Q: What does PW91 give for carbon-site phosphorus (P_C) in ZrTi₂C (space group P6₃/mmc) (25% P)?
A: The electronic DOS in a window of about ±0.4 eV centered on the Fermi energy is 0.905 states/eV per atom.